Compound	Symmetry	Case	Method	Result
Nb1 O7 Y3	C222_1	-	hybrid DFT (HSE06)	maximum directional lattice thermal conductivity κ_lat at room temperature (BTE with HSE06 force constants) 3.07 W/(m K)
BaCu3O4	Pm-3n	-	Boltzmann equation in r²SCAN+U	mean relative phonon linewidth at room temperature (r2SCAN+U) 14.2 %
Cs1 Cu1 Hf1 Se3(130) surface	Cmcm	-	DFT (r2SCAN)	E_surf 0.34 J m⁻²
Al3 Cu1 Y2	R-3m	spin-orbit: if heavy	isotropic Eliashberg theory in r²SCAN	superconducting T_c within the isotropic approximation to Eliashberg theory 0.2 K
O10 Sn3 Ti2(010) surface	Cmm2	-	r²SCAN+rVV10	ionization energy 7.83 eV
Bi2 Sr1 Te4	R-3m	-	r²SCAN+rVV10	modulus of elasticity in shear 19 GPa; tensile modulus 46 GPa
O5 Sc2 Ti1	Cmc2_1	-	G0W0@r²SCAN, with spin-orbit coupling where it matters, averaged at 300 K, over all directions	average electron effective mass (G0W0) 3.37 m_0
actinium phosphide	Fm-3m	temperature: 300, mass of: P, mass: 74.9	Boltzmann equation in PET-MAD, on a structure that the potential relaxed and DFT didn't, with P's mass set to 74.9	proportion of lattice thermal conductivity due to intermode tunnelling at room temperature (Boltzmann transport, ML interatomic potential, modified mass for one element) 0.00 %; relative contribution of four-phonon processes to the scattering of heat-carrying modes at room temperature, from the Boltzmann transport equation with a machine-learned potential and one element's atomic mass modified 14.0 %; Λ_50 at room temperature (phonon BTE, MLIP, mass of one element changed) 128.7 nm; a-axis lattice thermal conductivity at room temperature (BTE, machine-learned potential, atomic mass of one element modified) 27.69 W/(m K); lattice thermal conductivity along the b axis at room temperature from the Boltzmann transport equation using a machine-learning potential with the atomic mass of one element changed 27.69 W/(m K); κ_lat,c (300 K, BTE, ML potential, mass substitution on one element) 27.69 W/(m K)
Cs2Sb3Te6	C2/m	-	r²SCAN+rVV10	enthalpy of formation -0.46 eV per atom
Cs1 P3 Zn4	P4/mmm	-	phonons at Γ and the response to a field (r²SCAN+rVV10)	zero-frequency dielectric constant ε(0) given to AMSET 20.3; effective polar phonon energy 26 meV
In3TeSe3	R-3	-	r²SCAN+rVV10	bulk elastic modulus 32 GPa
yttrium heptatantalate(0001) surface	P-6c2	-	DFT (r2SCAN)	E_surf 1.50 J m⁻²